Computed values

Compound & Space group & Case & Theory & Remark & Result \\
\hline
freestanding Hf0.5Zr0.5O2 membrane with (-111) faces and 6 cation layers, derived from the monoclinic P21/c polymorph & - & alternating Hf/Zr cation planes, unpassivated, 2 Sc_Hf + 1 V_O per 44 Å² surface cell, dopants in the top cation layer & r²SCAN+rVV10 & not checked against measurements & effective coordination number averaged over Sc sites 5.3; mean scandium bond length ⟨d⟩ 2.107 Å; avg. Sc partial charge (Bader) 2.09 e; closest Sc···Sc contact distance 3.26 Å; minimum distance r_min from Sc to the O vacancy site 2.25 Å; mean Δ(bond vector) far from dopants 0.00 Å \\
α-aluminium oxide & R-3c, rhombohedral & complex of N incorporated on the O sublattice and Zn incorporated on the Al sublattice (NO–ZnAl), charge -1, spin 1/2, about C1 symmetry, nucleus: O with 3 Al at 1.82 to 1.92 Å and 1 Zn at 1.96 Å, 2.9 Å from the atom with the most spin & DD-PBE0 on HSE06 geometries & - & isotropic ¹⁷O HFCC -13.8 MHz; ¹⁷O anisotropic HFCC A_aniso (A∥ = A_iso + 2A_aniso) -4.48 MHz; e²qQ/h for ¹⁷O 2.33 MHz; net spin within the atom's Voronoi cell 0.025 electrons \\
barium difluoride(100) surface & Fm-3m, cubic & CaF2 prototype, stepped 15.5 Å slab in a 4.38 Å × 8.76 Å cell, Ba atom 1.20 Å below the topmost atom & r2SCAN & - & net Bader charge 1.72 e; shortest barium-fluorine distance 2.496 Å \\
Ge(100)-(2×1), with one F on each dimer atom & - & etch step (*Ge)GeF3 + HCl(g) → *GeH + GeClF3(g) (HCl breaking the last Ge-Ge back bond; once the site has reacted with 2 F2), 1.28 nm² cell & RPBE//r²SCAN+rVV10 & not checked against measurements & adsorption energy E_ads before reaction (negative = exothermic) 0.23 eV; rxn energy (sep. reactants → sep. products, best site found) -0.69 eV \\